* cubic NiP2: r2SCAN shear modulus 119 GPa, Young's modulus 285 GPa
* Sc6Zr2HC6O [Fm-3m], spin-orbit: if heavy: linear response in r2SCAN electron-phonon coupling λ in r2SCAN, with any correction for spin-orbit coupling 0.23
* Bi2(CO3)F4 [Ama2]: rev-vdW-DF2 calculated band gap 3.9 eV
* NbP2 [Cmc21]: r2SCAN bulk modulus 149 GPa
* AgGeSbSe3 [Cc]: HSEsol calculated least direct gap 1.26 eV, density 6.19 g/cm³, energy above competing phases 24 meV/atom
* In2PbSn2 [Cmcm]: r2SCAN volume 28 Å³/atom
* La3Cu3Sb4 [I-43d]: AMSET without the carriers' screening of phonons (r2SCAN's bands fitted to HSE06's, with spin-orbit coupling) mobility of electrons at 300 K by AMSET 587 cm²/(V s), peak power factor with electrons at 300 K by AMSET 26.4 μW/(cm K²), Seebeck coefficient with 10¹⁹ electrons per cm³ at 300 K by AMSET -193 μV/K, peak figure of merit with electrons at 300 K for an assumed lattice 0.52, mobility of electrons at 300 K by AMSET along the second-best axis 587 cm²/(V s), rate at which polar phonons scatter electrons in the pure crystal at 300 K 11.6 per ps
* Mn4N3 [I4/mmm]: r2SCAN density 6.14 g/cm³, energy above competing phases 27 meV/atom, cohesive energy 4.46 eV/atom, states at Fermi level 0.34 per eV per atom
* TiC4 [R-3m]: r2SCAN shear modulus 261 GPa, Young's modulus 613 GPa
* Ba3Ir2O9(21-30) surface [P6_3/mmc]: r2SCAN surface energy 0.5 J/m2
* Ag2NiGa2Te5 [C2], temperature: 300: r2SCAN (remark: without scattering by electrons or spins) lattice thermal conductivity in its best direction at 300 K by the Boltzmann equation in r2SCAN 1.71 W/(m K), mean lattice thermal conductivity with one isotope of each element at 300 K by the Boltzmann equation in r2SCAN 1.35 W/(m K), lattice thermal conductivity along a at 300 K by the Boltzmann equation in r2SCAN 1.32 W/(m K), lattice thermal conductivity along b at 300 K by the Boltzmann equation in r2SCAN 1.16 W/(m K), lattice thermal conductivity along c at 300 K by the Boltzmann equation in r2SCAN 1.53 W/(m K)
* zinc-blende BeS: r2SCAN volume 14 Å³/atom
* Lu5YN4 [R-3m]: PBEsol volume 16 Å³/atom
* inverse trirutile Cr2WO6: PBEsol+U electronic permittivity 6.90, lowest optical vibration at Γ 97 cm⁻¹, highest vibration at Γ, with the longitudinal shift 843 cm⁻¹, lowest polar vibration 244 cm⁻¹, static birefringence 0.22
* Y8O7 [Fm-3m]: r2SCAN density 6.08 g/cm³, energy above competing phases 217 meV/atom, cohesive energy 6.32 eV/atom, states at Fermi level 0.59 per eV per atom
* AlN [Pmn2_1]: a switching path (energies and Berry phases in r2SCAN) ideal switching field 52.2 MV/cm